When S substituting for As (site 3 of 4) in InAl2As2Sb (P3m1) (1 in 12) is calculated with r²SCAN+SOC (remark: doubtful: it includes the strain energy of another functional's geometry), the energy of substitution is 0.44 eV.

We ran hybrid DFT (HSE06) on an As-for-O substitution (AsO) (site 1 of 4) in CdZn3O4 (P2_1, No. 4) (1 in every 16 substituted) (remark: doubtful: it includes the strain energy of another functional's geometry) and found that its energy of substitution is 5.41 eV.

When an Au-for-Ni substitution (AuNi) (next to 4 Co, 4 Fe and 4 Ni) in MnFeCo2Ni4 (P4mm, No. 99) (1 in every 16 substituted) is calculated with DFT (r2SCAN), the energy of substitution is 0.67 eV.

We ran PET-OMAD-S (machine-learned potential) on a Sb-for-Sn substitution (SbSn) (site 1 of 2) in SnSiGe2 (Pmc2_1, No. 26) (1 in every 8 substituted) and found that its energy of substitution is 0.41 eV.

When Cl substituting for Si in FeSi-type RuSi (P213) (1 in 16) is calculated with WC (remark: doubtful: it includes the strain energy of another functional's geometry), the energy of substitution is 3.84 eV.

When a Se-for-Te substitution (SeTe) (site 1 of 2) in Y6PtTe3S2 (C2/m, No. 12) (1 in every 12 substituted) is calculated with hybrid DFT (HSE06), the energy of substitution is -0.75 eV.

When a Na-for-Nb substitution (NaNb) (site 1 of 3) in 4H-niobium diselenide (1 in every 16 substituted) is calculated with optPBE-vdW (remark: doubtful: the cells may differ in a second way, such as a distortion that only some of them made, so their differences needn't come from the stated change), the energy of substitution is 2.62 eV.

We ran WC on an In-for-Zn substitution (InZn) in stannite copper zinc silicon selenide (1 in every 4 substituted) (remark: doubtful: it includes the strain energy of another functional's geometry) and found that its energy of substitution is 1.10 eV.